Computed values

r²SCAN+rVV10 gives the reaction MoCl5 → MoCl4* + Cl* at a full inhibitor layer of aniline (bound by aniline → C6H6N* + ½ H2; 1.9 per nm²) on bare ruthenium(0001) (surface cell area 1.57 nm²) (remark: an unconfirmed saddle; the inhibitors move aside, over an unknown barrier) an atoms-in-molecules (AIM) charge of the reacting Ru atom at the transition state of 0.09 e, an atoms-in-molecules (AIM) charge of the reacting Mo atom at the transition state of 1.45 e and an atoms-in-molecules (AIM) charge of the reacting Cl atom at the transition state of -0.54 e.